Simulation summary

With PBEsol + dilute-defect thermodynamics, we obtain for trinickel silicide (Ni3Si) [Pm-3m] (0.2 at.% excess Si) (remark: the same calculation in r2SCAN missed its lab check on diffusion in compounds; uses lower magnetic states in which it wasn't relaxed) an Arrhenius activation energy of Ni antisite-vacancy pair diffusion at 300 °C, including defect formation and migration of 7.44 eV. Calculations on a surface Ru atom (bonded to H and 9 Ru; level with the adsorbate-free surface's top heavy atom; one of 4 alike) beside reacted Ru(EtCp)2 (split into C14H16Ru (on Ru) and 2 × H (on Ru)) on clean Ru(0001) (coverage 0.99 per nm²) with PBEsol ΔSCF on r2SCAN+rVV10 geometries (remark: its lab check passed, but had no case like this; other products may be lower) yield an E_B(Ru 3d5/2) (E_F = 0, calibrated to one experimental line) of 279.66 eV and a ruthenium 3d5/2 core-electron binding energy shift (ΔCEBE) from the same level in the substrate of -0.33 eV. Calculations on MoO2Cl2 adsorbed on a full inhibitor layer of hexanethiol (bound by HexSH → C6H13* + S* + ½ H2; 2.6 per nm²) on clean Mo(110) (1.54 nm² cell) with r2SCAN+rVV10 (remark: not checked against measurements; the inhibitors move aside, over an unknown barrier) yield a molecular ΔE_ads (negative for binding) of -2.51 eV. With scalar-relativistic ωB97M-V, we obtain for the titanium–barium neutral-atom pair in isolation (lowest electronic state found, head-on collision, by centre-of-mass energy) (remark: not checked against measurements) a distance of closest approach r_0 at E = 1000 eV of 0.614 Å and a distance of closest approach r_0 at E = 3000 eV of 0.4334 Å. With LAK on r2SCAN geometries, we obtain for an O atom (neighbours Zn at 2.00 Å (which has 3 O), In at 2.06 Å (5 O), In at 2.11 Å (5 O); 2.92 Å from the defect) at an O vacancy (charge 0; the missing O was bonded to 3 In and 1 Zn; nearest metals Zn at 1.8 Å, In at 1.9 Å, In at 2.1 Å, In at 2.2 Å and In at 3.6 Å) in amorphous In-Ga-Zn-O (In:Ga:Zn = 2:1:1) (remark: such values missed their lab check; a learned potential made the glass; includes a lasting rearrangement of the glass) a ¹⁷O quadrupolar coupling constant C_Q of 3.06 MHz and a quadrupolar asymmetry of 0.43. With LAK on r2SCAN geometries, we obtain for a Zn atom (with a share of the trapped electrons; neighbours O at 1.97, 1.98 and 1.99 Å; nearest metal In at 2.58 Å; 1.99 Å from the defect) at an O vacancy (charge 0; the missing O was bonded to 1 In, 1 Ga and 1 Zn; nearest metals In at 1.7 Å, Zn at 2.0 Å, Ga at 2.1 Å, Zn at 2.8 Å and Ga at 3.1 Å) in a-InGaZnO4 model prepared by cooling at 3 K/ps (remark: such values missed their lab check; a learned potential made the glass; it may ionize in a larger cell) a ⁶⁷Zn quadrupole coupling constant (C_Q) of 11.3 MHz and a quadrupolar asymmetry of 0.31. With PBEsol on HSE06 geometries, we obtain for Si on C's site in 4H-SiC [P63mc] (4H polytype, charge +1, spin 1/2, on the quasi-cubic site of C, about C1 symmetry, nucleus: C with 4 Si at 1.85 to 1.90 Å, 3.18 Å from the atom with the most spin) an isotropic HFCC for ¹³C of 2.78 MHz, an anisotropic ¹³C HFC A_aniso (A∥ = A_iso + 2A_aniso) of 3.53 MHz and a Voronoi spin population of the atom of 0.031 electrons. Calculations on In on Si's site in fluorite-type CoSi2 [Fm-3m] with PBEsol (remark: not checked against measurements) yield a formation energy relative to the unstrained crystal at -1.5% hydrostatic volume strain of 188 meV, a formation energy relative to the unstrained crystal at +1.5% hydrostatic volume strain of -182 meV, an E_f(ε) − E_f(0) for biaxial strain ε = -2% in the (001) plane of 199 meV, an E_f(ε) − E_f(0) for biaxial strain ε = +2% in the (001) plane of -180 meV, a ΔE_f at -1% strain under uniaxial stress along [100] of 31 meV and a ΔE_f at +1% strain under uniaxial stress along [100] of -29 meV. With r2SCAN+rVV10, we obtain for GaEt3 adsorbed on bare α-Al2O3(0001) (coverage 0.73 per nm², intact) (remark: at best metastable, as a reacted form is lower in r2SCAN+rVV10) a net charge of the adsorbed species by Bader partitioning of -0.10 e and an adsorption-induced vacuum level shift of -0.45 eV. Calculations on the CsCl-type RuSi(110) / 6.7 O atoms per nm² / CsCl-type RuSi(110) junction (listed from the bottom up, close-packed rows parallel) with r2SCAN (remark: an idealized interface; a lower structure may exist) yield an average Bader charge of O atoms in the interlayer of -1.57 e, a minimum O-Si internuclear distance of 1.64 Å and a minimum O-Ru internuclear distance of 2.16 Å. Calculations on C on La's site in hexagonal La2O3 [P-3m1] (charge +3, spin 1, about C1 symmetry, nucleus: O with 1 C at 1.28 Å and 3 La at 2.67 to 3.18 Å, 3.13 Å from the atom with the most spin) with HSE06 (remark: a lower, rearranged state exists; not fully relaxed; the sign means little, as η is near 1) yield a ¹⁷O nuclear quadrupole coupling e²Qq/h of 6.97 MHz and a η_EFG of 1. Calculations on the (5 -1 1) face of titanium mononitride (TiN) [Fm-3m] (unreconstructed, vicinal to (100), second lowest-energy edge termination in PBEsol at midway chemical potentials, whose least coordinated atom is Ti with 3 neighbours, with 0.5 fewer N atoms per period than the crystal and its terraces would have) with PBEsol (remark: not checked against measurements) yield a work function of 3.28 eV. Calculations on an Ag dopant on a Si site (AgSi) in low quartz (silicon dioxide) (charge -1) with r2SCAN (remark: such values missed their lab check; the frozen core may make Si's shifts 10 to 20% too large) yield an initial-state contribution to the Si 2p XPS binding-energy shift from the pristine crystal, averaged over 2 atoms 3.1 Å from the defect centre of -1.23 eV and an initial-state contribution to the Si 2p XPS binding-energy shift from the pristine crystal, averaged over 2 atoms 3.3 Å from the defect centre of -1.26 eV. Calculations on SiH3OC(CH3)(CHC(CH3)(O)) adsorbed on Co/Si-terminated CoSi(100) with r2SCAN+rVV10//rev-vdW-DF2 (remark: the same calculation in rev-vdW-DF2 missed its lab check; a lower, chelated state may have been missed; the slab's lower magnetic state isn't used) yield an adsorption energy, with more negative values meaning stronger binding of -3.30 eV and a formation energy relative to CH4(g), H2O(g), SiH4(g) and H2(g) of 2.53 eV. With r2SCAN+rVV10, we obtain for H* on clean β-Mo2N(001) (coverage 0.69 per nm²) (remark: the surface is metastable, as it has a lower form) a surface preparation energy (distortion to the adsorption geometry) of 0.05 eV, an interaction energy of the deformed adsorbate and surface of -2.87 eV, a non-local dispersion part of the adsorption energy of -0.05 eV, a ΔE_ZPE on adsorption of 0.14 eV and a top harmonic vibrational wavenumber of the adsorbate of 813 1/cm. With r2SCAN, we obtain for O vacancy (V_O) in an MIM stack of amorphous Al2O3 with Ru(0001) electrodes (7.1 Å from the electrode's outer plane at interface 1, in the amorphous Al2O3, at a site bonded to 3 Al, 10.5×10¹³ per cm²) (remark: one site in one model; includes a wider rearrangement of the stack; not checked against measurements) a formation energy with the electron reservoir at the electrode Fermi level and O2 molecules as the atomic reservoir of 3.80 eV, an O scavenging energy with the electrode interior taking up this site's O interstitially (negative = energy gain) of 4.74 eV and an interface segregation energy of O from this site, nearer interface (negative if favourable) of 0.68 eV. With one-shot HSE06 on r2SCAN+rVV10 orbitals and geometries, we obtain for a free-standing (110) film of 6 cation layers cut from tetragonal (P42/nmc) HfO2 (indexed on a 3.6 × 3.6 × 5.2 Å cell, with 2 HCl taken up on each face per 26 Å² cell) (remark: not checked against measurements) a parent bulk phase energy with the monoclinic (P21/c) bulk set to zero of 155.5 meV per cation. Calculations on F atom elimination from SnF3(NH2) upon gas-phase electron capture to leave the SnF2(NH2)⁻ anion with ωB97M-V//ωB97X-D3(BJ) (remark: not checked against measurements) yield a 0 K thermochemical threshold energy of 1.41 eV. With r2SCAN+rVV10//rev-vdW-DF2, we obtain for H2 adsorbed on (111)-oriented NiSi with Ni/Si termination after predeposition of 10.4 Si atoms/nm² (1.16 nm² cell) (remark: the same calculation in rev-vdW-DF2 missed its lab check on clean surfaces) an adsorption energy, with more negative values meaning stronger binding of -0.07 eV and a shift in adsorption energy vs. the clean surface (positive if weaker) of -0.01 eV. Calculations on Al(CH3CH(CH2)CH3)3Cl* → Al(CH3CH(CH2)CH3)3* + Cl* on the Al-terminated RuAl(100) surface with rev-vdW-DF2 (remark: this method puts whole depositions too far uphill) yield a reaction energy with each species adsorbed separately of 0.05 eV. With LAK on r2SCAN geometries, we obtain for an O atom (bonded to 1 In and 3 Zn at 1.96 to 2.23 Å) in amorphous In-Ga-Zn-O (In:Ga:Zn = 1:3:6) (defect-free, quenched sample 2) (remark: such values missed their lab check; a learned potential made the glass) a ¹⁷O quadrupolar coupling constant C_Q of -2.68 MHz. Calculations on a substrate-free layer, 0.8 nm thick, parallel to the (110) plane of cobalt aluminide (CoAl) [Pm-3m] (4 atomic layers, with 8.9 O atoms/nm² adsorbed in an ordered layer on the top face) with PBEsol (remark: not checked against measurements) yield a [E(slab + n O) − E(slab) − (n/2) E(O2)]/n without ZPE of -3.39 eV. With transition-state theory on rev-vdW-DF2//r2SCAN+rVV10, we obtain for the reaction Si2H6(g) + H* → SiH3* + SiH4(g) (exchange with a surface group; the molecule's Si atom gives one of its own H atoms to the leaving group, and takes the surface's) at a surface Si atom on H-covered Si(001)-2×1, strained by +3.0% in its plane (2.51 nm² cell) (remark: not checked against measurements) a log10 of the rate constant in s⁻¹ from the adsorbed state at 800 °C of 4.8 and a log10 of the rate constant in s⁻¹ from the adsorbed state at 1000 °C of 6.0. Calculations on gaseous SiMeCl3 (name: trichloro(methyl)silane) with r2SCAN-D4//ωB97X-D3(BJ) (remark: not checked against measurements) yield an IE_v of 10.87 eV, an adiabatic IE of 10.43 eV and an anion VDE of 2.52 eV.